Crystal  Case  Method  Remark  Removal energy at the easiest site found, with any ligands taken from the surface [eV]
Ge(111), with one H on each top Ge atom, after replacing 4.8 H per nm² by F  removal of one surface atom as GeF(g), 1.25 nm² cell  HSE06//r2SCAN+rVV10  not checked against measurements; an upper bound; its electronic state is in doubt  4.55